Simulation summary

crystal & symmetry & functional & formation energy [eV/atom] \\
\hline
ScK2SbTe2S2 & P2/m & optB86b-vdW & -1.07 \\